{"compound": "NpIr2Si2", "space_group": "P4/nmm, no. 129", "system": "neutral Ir_Np, 40-atom supercell", "method": "PBEsol+SOC", "remark": "not the ground state", "density of electronic states g(E) within roughly 0.4 eV on either side of the Fermi level [states/eV per atom]": 1.260, "net spin magnetization integrated over the cell [μ_B]": 20.2, "maximum local spin moment [μ_B]": 2.968, "max. abs. orbital moment on a single atom [μ_B]": 3.289}
{"compound": "HgAl3GaSb4Te", "space_group": "Pm", "method": "DFT-PBEsol", "hole effective mass (harmonic mean over directions) [m_e]": 0.107, "mixing enthalpy with respect to R3m HgGa4Sb4Te and R3m HgAl4Sb4Te [meV per atom]": 0.431}
{"compound": "MnNi2Zn", "space_group": "P4/mmm, no. 123", "system": "Ti_Mn, site fraction 1/8", "method": "DFT-PBEsol", "length of lattice vector a [Å]": 3.771, "c lattice constant [Å]": 3.284, "average distance from the dopant site to its 12 nearest neighbors [Å]": 2.566, "relative variation of the volume per atom [%]": 0.644}
{"compound": "Fe4NiAl5", "space_group": "P4/mmm, no. 123", "system": "(110)-oriented surface, 6.1-Å-thick slab", "method": "DFT-r2SCAN", "net magnetic moment μ [Bohr magnetons per atom]": 1.0}
{"compound": "ordered Sr0.5Ca0.5Pt4B", "space_group": "P6/mmm, no. 191", "method": "DFT-r2SCAN", "E_f [eV per atom]": -0.7}
{"compound": "ordered MnFeCoGa0.5Al0.5", "space_group": "P-4m2, no. 115", "system": "neutral Va_Mn (site 2 of 2), 32-atom supercell", "method": "DFT-r2SCAN", "remark": "doubtful: it relaxed to a cell whose proportions differ from the given one's by over 8%", "density of electronic states g(E) within roughly 0.4 eV on either side of the Fermi level [states/eV per atom]": 0.597, "near-EF spin polarization [%]": -29.40, "net spin magnetization integrated over the cell [μ_B]": 53.85, "maximum local spin moment [μ_B]": 3.476}
{"compound": "MnFeB3", "space_group": "Cmcm", "system": "(001) surface, 7.4 Å film", "method": "DFT-PBEsol", "work function φ [eV]": 5.5}
{"compound": "Pt3S2Se2Te2", "space_group": "Cm", "system": "neutral Se vacancy (site 2 of 2), 36-atom cell, from the pure elements", "method": "r2SCAN+D3(BJ)", "defect formation enthalpy ΔHf [eV]": 1.9}
{"compound": "Pb5Se4Te", "space_group": "Immm", "method": "DFT-PBEsol", "remark": "doubtful: the gap is so narrow that the bands may be inverted", "hole effective mass (harmonic mean over directions) [m_e]": 0.115}
{"compound": "CaPt6B2", "space_group": "P6/mmm, no. 191", "system": "(10-11)-oriented surface, 3.6-Å-thick slab", "method": "DFT-r2SCAN", "density of electronic states g(E) within roughly 0.2 eV on either side of the Fermi level [states/eV per atom]": 0.406}
{"compound": "PdPtGe", "space_group": "P6_3mc, no. 186", "system": "(10-10)-oriented surface, 10.6-Å-thick slab", "method": "DFT-HSE06", "remark": "doubtful: it includes the strain energy of another functional's geometry", "specific surface energy [J/m^2]": 1.8}
{"compound": "NiCu2Al", "space_group": "R3m, no. 160", "method": "PET-OMat-S (machine-learned potential)", "shear modulus (VRH average) [GPa]": 48.71, "VRH-averaged elastic modulus E [GPa]": 130.5, "elastic constant C11 [GPa]": 202.8, "elastic constant C12 [GPa]": 96.59, "elastic constant C13 [GPa]": 92.34, "elastic constant C33 [GPa]": 257.4}
{"compound": "MnCo3Al2", "space_group": "P-3m1, no. 164", "method": "PBEsol+DMFT", "maximum PM-phase persistent d-shell moment [μ_B]": 3.287, "maximum instantaneous local moment of a d shell [μ_B]": 3.498}
{"compound": "Sb6S3Se2Te4", "space_group": "Cm, no. 8", "system": "isolated sheet, 2L", "method": "rVV10", "energy of cleavage [J/m^2]": 0.4}
{"compound": "CaLaSe2", "space_group": "P4/mmm, no. 123", "system": "neutral Va_La, 32-atom supercell", "method": "DFT (LDA)", "density of electronic states g(E) within roughly 0.4 eV on either side of the Fermi level [states/eV per atom]": 0.243}
{"compound": "Mg2VRh5B2", "space_group": "P4/mbm, no. 127", "system": "neutral Va_Mg, 40-atom supercell, referenced to the pure elements", "method": "DFT-HSE06", "remark": "doubtful: it includes the strain energy of another functional's geometry", "defect formation enthalpy ΔHf [eV]": 3.2}
{"compound": "ScPdAuAg", "space_group": "I-4m2, no. 119", "system": "neutral Au_Sc, 32-atom supercell, referenced to the pure elements", "method": "DFT-HSE06", "remark": "doubtful: it includes the strain energy of another functional's geometry", "defect formation enthalpy ΔHf [eV]": 2.1}
{"compound": "WNiSi", "system": "(001)-oriented slab, ~10 Å thick, indexed on the ordered crystal's axes, outermost W replaced by Ti", "method": "DFT-HSE06", "calculated electronic band gap [eV]": 0.0}
{"compound": "Na2MgSnSe4", "space_group": "I-4, no. 82", "method": "DFT-r2SCAN", "minimum optical phonon frequency ω_min at the Γ point (imaginary modes negative) [cm^-1]": 55.87}
{"compound": "YNiAlGa", "space_group": "Cmc21", "method": "MACE-MPA-0 (machine-learned potential)", "volume [Å^3/atom]": 18}
{"compound": "Pb6Sn2Se2AsTe5", "space_group": "R3m, no. 160", "system": "intermediate pair", "method": "DFT-PBEsol", "calculated energy of the lowest unoccupied state relative to the highest occupied state [eV]": 0.000, "calculated max. energy gap near EF [eV]": 0.375}
{"compound": "Fe2Co3", "system": "(0001)-oriented slab, approximately 10 Å thick, {111} in cubic notation, with nickel replacing the outermost iron", "method": "PBEsol+SOC", "net magnetic moment μ [Bohr magnetons per atom]": 1.3}
{"compound": "TaCl3Br", "space_group": "C2/m, no. 12", "method": "RS-DDH", "calculated electronic band gap [eV]": 2.9}
{"compound": "Zn7S4Se3", "space_group": "R3m", "method": "PET-OMat-S (machine-learned potential)", "shear modulus (VRH average) [GPa]": 30.65, "VRH-averaged elastic modulus E [GPa]": 79.04, "elastic constant C11 [GPa]": 105.7, "elastic constant C12 [GPa]": 45.93, "elastic constant C13 [GPa]": 33.88, "elastic constant C33 [GPa]": 123.8}
{"compound": "ordered RhAs0.5Sb0.5", "space_group": "P2_1/c, no. 14", "system": "Bi_As, dopant: Bi, 12.5%", "method": "DFT-HSE06", "density of electronic states g(E) within roughly 0.4 eV on either side of the Fermi level [states/eV per atom]": 0.314}
{"compound": "WMnFe4", "space_group": "F-43m, no. 216", "system": "neutral Va_W, 24-atom supercell, referenced to the pure elements", "method": "DFT-PBEsol", "defect formation enthalpy ΔHf [eV]": 4.2}
{"compound": "ordered Hf0.5Zr0.5N", "space_group": "P6_3/mmc, no. 194", "method": "DFT-PBEsol", "minimum optical phonon frequency ω_min at the Γ point (imaginary modes negative) [cm^-1]": 82.89}
{"compound": "Sr3IrN3", "space_group": "P63/m", "system": "(0001) surface, 10.5 Å film", "method": "DFT-HSE06", "remark": "doubtful: it includes the strain energy of another functional's geometry", "specific surface energy [J/m^2]": 0.7}
{"compound": "LiCl", "space_group": "P4_2/mnm, no. 136", "system": "(001)-oriented surface, 11.8-Å-thick slab", "method": "DFT-HSE06", "calculated minimum vertical band gap [eV]": 7.059, "observed": "bulk LiCl (rock salt, Fm-3m): band gap 9.4 eV (mostly low-temperature values)"}
{"compound": "MgLa12Al3", "space_group": "P4/mmm, no. 123", "method": "r2SCAN+SOC", "density of electronic states g(E) within roughly 0.4 eV on either side of the Fermi level [states/eV per atom]": 1.186}
{"compound": "ordered Hf0.5Ti1.5BiP", "space_group": "P3m1, no. 156", "system": "(11-20)-oriented surface, 9.2-Å-thick slab", "method": "r2SCAN+D3(BJ)+SOC", "calculated electronic band gap [eV]": 0.0}
{"compound": "TaRuRhGe", "space_group": "I-4m2", "system": "(100) surface, 8.0 Å film", "method": "BEEF-vdW", "work function φ [eV]": 4.7}